Compound, Symmetry, System, Theory, Remark, Result
Ta3Sn, Pm-3n, "Co dopant on a Sn site (CoSn), 25% Co", HSE12, -, electronic DOS in a window of about ±0.4 eV centered on the Fermi energy 0.812 states/eV per atom
TaMn2S6, -, "As dopant on a S site (AsS) (next to 2 Mn and 1 Ta) in a sheet, 1 in 18", DFT (r2SCAN), -, electronic DOS in a window of about ±0.4 eV centered on the Fermi energy 0.309 states/eV per atom; spin polarisation near the Fermi level -39.37 %; total spin magnetic moment of the cell 15.31 μ_B; maximum atom-resolved spin moment 2.831 μ_B
vanadyl molybdate, P4/n, "Gd dopant on a Mo site (Gd_Mo), 1 in 4", hybrid DFT (HSE06), "doubtful: the average over energy may be far from the value at the Fermi level itself, and can even change the other way", electronic DOS in a window of about ±0.4 eV centered on the Fermi energy 0.090 states/eV per atom
Zr6N5O, C2/m, -, BLYP, -, electronic DOS in a window of about ±0.4 eV centered on the Fermi energy 0.358 states/eV per atom
Zr2S3Te, C2/m, "neutral Te vacancy (VTe), 36-atom cell", rVV10, -, electronic DOS in a window of about ±0.4 eV centered on the Fermi energy 0.393 states/eV per atom
RhCo8S8, I4/mmm, "Fe dopant on a Co site (FeCo), 1 in 16", DFT (r2SCAN), -, electronic DOS in a window of about ±0.4 eV centered on the Fermi energy 0.469 states/eV per atom
Te3As4, R-3m, -, rVV10, doubtful, electronic DOS in a window of about ±0.4 eV centered on the Fermi energy 0.199 states/eV per atom
Mg3Ru3Ga2B, P-62m, "neutral B on the Ru site (BRu), 27-atom cell", DFT (r2SCAN), -, electronic DOS in a window of about ±0.4 eV centered on the Fermi energy 0.324 states/eV per atom
BaCuBi, P-6m2, -, hybrid DFT (HSE06), -, electronic DOS in a window of about ±0.4 eV centered on the Fermi energy 0.104 states/eV per atom
La4Pt2Pd6Al7Ni, Amm2, middle pair, r2SCAN+SOC, -, electronic DOS in a window of about ±0.4 eV centered on the Fermi energy 0.672 states/eV per atom
γ-Cu9Al4, -, "neutral Cu vacancy (VCu) (site 4 of 6), 52-atom cell", vdW-DF3-opt1, -, electronic DOS in a window of about ±0.4 eV centered on the Fermi energy 0.209 states/eV per atom
Ni6AuZn5, P2/m, "neutral Zn vacancy (VZn) (next to 8 Ni and 4 Zn), 24-atom cell", hybrid DFT (HSE06), -, electronic DOS in a window of about ±0.4 eV centered on the Fermi energy 0.301 states/eV per atom
diplatinum silicide, P31m, "Rh dopant on a Pt site (RhPt) (11-fold site), 1 in 18", rev-vdW-DF2, -, electronic DOS in a window of about ±0.4 eV centered on the Fermi energy 0.273 states/eV per atom
Mg4Au3Cu, R-3m, "Pt dopant on an Au site (PtAu) (14-fold site), 1 in 12", DFT (r2SCAN), -, electronic DOS in a window of about ±0.4 eV centered on the Fermi energy 0.265 states/eV per atom
Ca3V2O7, I4/mmm, -, DFT (PBEsol), -, electronic DOS in a window of about ±0.4 eV centered on the Fermi energy 0.287 states/eV per atom
La2AsSe, I4_1/amd, -, DFT-LDA, -, electronic DOS in a window of about ±0.4 eV centered on the Fermi energy 0.373 states/eV per atom
Hf2VCN2, P3m1, "Ti substituting for Hf (next to 6 N), 1 in 8", DFT (PBEsol), "doubtful: the cells may differ in a second way, such as a distortion that only some of them made, so their differences needn't come from the stated change", electronic DOS in a window of about ±0.4 eV centered on the Fermi energy 0.360 states/eV per atom
WNi6Ga, P4/mmm, "neutral W vacancy (VW), 32-atom cell", r2SCAN+SOC, -, electronic DOS in a window of about ±0.4 eV centered on the Fermi energy 0.716 states/eV per atom
Ni4AgIn, F-43m, "Co substituting for Ni, 1 in 16", optB88-vdW, -, electronic DOS in a window of about ±0.4 eV centered on the Fermi energy 1.036 states/eV per atom; spin polarisation near the Fermi level -8.63 %; total spin magnetic moment of the cell 2.101 μ_B; maximum atom-resolved spin moment 1.234 μ_B
Sc3Ni3LiZn2Al3, Imm2, -, hybrid DFT (HSE06), -, "electronic DOS in a window of about ±0.4 eV centered on the Fermi energy 0.390 states/eV per atom; E_mix (ref. ScNiZnAl and ScNiLiAl, both F-43m) -6.818 meV/atom"
BaPtBi, P-6m2, "La dopant on a Ba site (LaBa), 1 in 8", SOGGA, -, electronic DOS in a window of about ±0.4 eV centered on the Fermi energy 0.574 states/eV per atom
YPt4GaAl2, R-3m, -, HSE12, -, electronic DOS in a window of about ±0.4 eV centered on the Fermi energy 0.191 states/eV per atom
Ag5CuAl4, Pm, "Zn dopant on an Ag site (ZnAg) (site 4 of 5), 1 in 20", DFT (r2SCAN), -, electronic DOS in a window of about ±0.4 eV centered on the Fermi energy 0.242 states/eV per atom
Hf5Ta2C7, P-1, "neutral C vacancy (next to 3 Hf and 3 Ta), 28-atom cell", DFT (r2SCAN), -, electronic DOS in a window of about ±0.4 eV centered on the Fermi energy 0.205 states/eV per atom